Sr2Ag(PO4)2 in C2/m, No. 12
functional: r²SCAN
net magnetic moment μ: 0.0 μB per atom

VCoRhZn in P4mm, No. 99
functional: r²SCAN
CIE L*: 80
CIELAB a*: 2
b*: -2
colour coordinate C* (CIELAB): 3